transition-state theory on rev-vdW-DF2//r2SCAN+rVV10 predicts that the reaction O-Ga(NMe2)2* + H → O-Ga(NMe2)* + HNMe2 (ligand's removal by a hydrogen atom; following O-H* + Ga(NMe2)3 → O-Ga(NMe2)2* + HNMe2; the grafted Ga is bonded to one O and one OH of the surface) on hydroxylated (101) surface of α-cristobalite SiO2, 4.9 OH nm⁻², all single silanols (1.63 nm² cell) (remark: not checked against measurements; the saddle may be that of another motion) has a common logarithm of the barrier-crossing frequency per free site, in s⁻¹, from the gas at 1 Torr and 100 °C of 5.0, a common logarithm of the barrier-crossing frequency per free site, in s⁻¹, from the gas at 1 Torr and 200 °C of 5.1, a common logarithm of the barrier-crossing frequency per free site, in s⁻¹, from the gas at 1 Torr and 300 °C of 5.2 and a common logarithm of the barrier-crossing frequency per free site, in s⁻¹, from the gas at 1 Torr and 400 °C of 5.2.